Within an independent-particle absorption spectrum (r²SCAN, shifted to HSE06's gap), NaAsTe2 in No. 15 is found to have an electronic permittivity by independent particles of 11.23, a long-wave birefringence by independent particles of 1.398, a long-wave refractive index by independent particles of 3.35, a spread of the onset of absorption between polarisations of 0.39 eV and a theoretical height of the onset of absorption above the band gap of 0.16 eV. K4ZnPF3 in No. 194 was studied in r²SCAN+rVV10 with independent particles and HSE06's gap, where its electronic permittivity by independent particles equals 3.56, its spread of the onset of absorption between polarisations equals 2.58 eV, its limiting solar efficiency of a film 500 nm thick equals 13.2 % and its absorption coefficient at 589 nm equals 0.33 per μm. Within r²SCAN with independent particles and HSE06's gap, Sn2Nb2O7 in No. 80 is found to have an electronic permittivity by independent particles of 6.78, a spread of the onset of absorption between polarisations of 0.18 eV, a limiting solar efficiency of a film 500 nm thick of 24.0 % and an absorption coefficient at 589 nm of 5.07 per μm. Within r²SCAN with independent particles and HSE06's gap, BeIn2F4 in Pnma is found to have an electronic permittivity by independent particles of 3.79, a Abbe number of 9.4, a spread of the onset of absorption between polarisations of 0.06 eV, a limiting solar efficiency of a film 500 nm thick of 1.6 % and an absorption coefficient at 589 nm of 0.00 per μm. CsBr4Cl in No. 11 was studied in r²SCAN+rVV10 with independent particles and HSE06's gap, where its electronic permittivity by independent particles equals 4.29, its Abbe number equals 9.3, its spread of the onset of absorption between polarisations equals 0.38 eV, its limiting solar efficiency of a film 500 nm thick equals 1.8 % and its absorption coefficient at 589 nm equals 0.00 per μm. SbSeI in No. 62 (gap: HSE06, wavelength: 589, thickness: 100) was studied in PBE+D3 with independent particles and HSE06's gap, where its electronic permittivity by independent particles equals 11.93. In experiments on CdGa2S4 (I-4), the electronic permittivity is 6.2 (along c, 300 K). Within r²SCAN with independent particles and r²SCAN's gap, defect chalcopyrite CdGa2S4 is found to have an electronic permittivity by independent particles of 5.72 and a spread of the onset of absorption between polarisations of 0.02 eV. Within r²SCAN with independent particles and HSE06's gap, SrTi(PO4)2 in No. 15 is found to have an electronic permittivity by independent particles of 3.18, a Abbe number of 28.2, a spread of the onset of absorption between polarisations of 0.26 eV and an absorption coefficient at 589 nm of 0.00 per μm. Within r²SCAN+rVV10 with independent particles and r²SCAN+rVV10's gap, BaAg2S2 in No. 166 is found to have an electronic permittivity by independent particles of 7.13 and a spread of the onset of absorption between polarisations of 0.79 eV. YCuMgS3 in Cmcm was studied in an independent-particle absorption spectrum (r²SCAN, shifted to HSE06's gap), where its electronic permittivity by independent particles equals 6.89, its long-wave birefringence by independent particles equals 0.087, its long-wave refractive index by independent particles equals 2.62, its spread of the onset of absorption between polarisations equals 0.14 eV and its theoretical height of the onset of absorption above the band gap equals 0.59 eV. Within r²SCAN with independent particles and r²SCAN's gap, RbMg2As2H in I4mm is found to have an electronic permittivity by independent particles of 6.48 and a spread of the onset of absorption between polarisations of 0.44 eV. sulvanite-type Cu3TaS4 was studied in r²SCAN+rVV10 with independent particles and HSE06's gap, where its electronic permittivity by independent particles equals 6.23, its Abbe number equals 11.6, its spread of the onset of absorption between polarisations equals 0.00 eV, its limiting solar efficiency of a film 500 nm thick equals 1.3 % and its absorption coefficient at 589 nm equals 0.00 per μm.